Mn2TaAl (Fm-3m) | r²SCAN | interband part of Im ε(ω) at a photon energy of 3 eV 17 | interband part of Im ε(ω) at a photon energy of 5 eV 11